{"compound": "cubic Y2O3", "space_group": "Ia-3", "system": "Co_Y center, on the Y site with 6 O neighbours at a mean 2.28 Å, net spin 5 μB at charge +3 and 6 μB at charge +2", "method": "HISS", "remark": "the same atoms are lower as another defect; may be a broken-symmetry spin state; the spin is unsure; a lower electronic state was found; the host also self-traps holes; such barriers missed their lab check, and real ones can be far lower", "Eb,p (classical, CC diagram, q = +2 before capture) [eV]": 0.06, "nonradiative hole capture barrier in the Marcus approximation, charge state +2 before capture [eV]": 0.06}